Computed values

Calculations on orthorhombic La2Pt5Si [Imm2] with r²SCAN yield a mean Bader charge on lanthanum atoms of 1.73 e, a mean Bader charge on platinum atoms of -1.04 e and a mean Bader charge on silicon atoms of 1.71 e.
With r²SCAN, we obtain for trigonal LaMgInGe2 [P3m1] an average QTAIM atomic volume of La of 23.7 Å^3, an average QTAIM atomic volume of Mg of 7.3 Å^3, an average QTAIM atomic volume of In of 26.5 Å^3 and an average QTAIM atomic volume of Ge of 34.3 Å^3.
Calculations on Pt6TlSn [P4/mmm] with r²SCAN yield an interband contribution to ε2 at 0.5 eV of 15, an interband contribution to ε2 at 0.75 eV of 30, an interband contribution to ε2 at 1 eV of 35, an interband contribution to ε2 at 1.25 eV of 30, an interband contribution to ε2 at 1.5 eV of 44 and an interband contribution to ε2 at 2 eV of 42.
Calculations on Ba3Fe2O5Br2 [I213] with r²SCAN+U yield a me* (DOS) of 23 m0, a 300 K effective density of conduction-band states NC of 2.8e+21 cm⁻³, an E(next same-spin CB) − E(lowest CB) of 0.00 eV, a hole effective mass mh* of 11 m0, a hole DOS effective mass of 11 m0 and an effective density of states in the valence band at 300 K of 9.6e+20 cm⁻³.
Calculations on monoclinic Mg8In3 [C2/m] with r²SCAN yield a mean Bader charge on magnesium atoms of 1.14 e and a mean Bader charge on indium atoms of -3.04 e.
Calculations on orthorhombic SrPu2S4 [Cmcm] with r²SCAN+rVV10 yield a Vzz at the Sr nucleus of 5.60 ×10²¹ V/m², an EFG asymmetry parameter η at the Sr site of 0.34, an absolute value of eQV_zz/h at the strontium nucleus of 41.3 MHz and a highest Sr NQR frequency of 6.81 MHz.
Calculations on 119Sn Mössbauer spectroscopy of tetragonal Ca2MgAg3Sn4 [P-4m2] with r²SCAN yield a site-averaged isomer shift δIS (CaSnO3 or SnO2 reference) of 2.00 mm/s.
Calculations on rhombohedral Na2TlCeI6 [R3] with r²SCAN+U shifted to the HSE06 gap yield a long-wavelength refractive index of 1.86, an ε∞ of 3.47, an index of refraction n for 589 nm light of 1.91, a long-wavelength birefringence of 0.004, a birefringence at 589 nm of 0.004 and an Abbe number (νd) of 26.
With HSE, we obtain for Cs3VOF5 [I4mm] a theoretical VBM–CBM gap of 4.13 eV.
Measurements on Sr4Sn2Se9 (Pbam) find a density of 5.2 g/cm³ (orthorhombic, 200 K, X-ray density). With r²SCAN+rVV10, we obtain for orthorhombic Sr4Sn2Se9 [Pbam] an E above hull of 4 meV/atom, an E_coh of 4.07 eV/atom, a density of 5.18 g/cm^3 and a formation energy with SOC of -1.463 eV/atom.
With r²SCAN+rVV10 shifted to the HSE06 gap, we obtain for orthorhombic CrSbS3 (chromium antimony trisulfide) [Pnma] a long-wavelength refractive index of 3.18, an ε∞ of 10.1, an index of refraction n for 589 nm light of 3.79, a long-wavelength birefringence of 0.144, a birefringence at 589 nm of 0.266 and a direct absorption onset at α = 1 μm⁻¹ of 2.20 eV.
Calculations on trigonal BaSnP2Se8 [P-3] with r²SCAN+rVV10 yield an electron band mass of 0.17 m0.